We ran RPBE//rev-vdW-DF2 on Mo((CH3)3CN)2Cl2 adsorbed on Mo(110) precovered with 24.0 B per nm² (1.75 nm² of surface per periodic cell) (remark: the same calculation in rev-vdW-DF2 missed its lab check on clean surfaces; an adsorbed state may be short-lived; the search may have missed a lower arrangement of the layer) and found that its adsorption energy (negative values indicate binding) is 0.05 eV.